According to optB86b-vdW, Co2GeSi in P21/m, #11 has an average volume per atom of 12.4 Å^3/atom.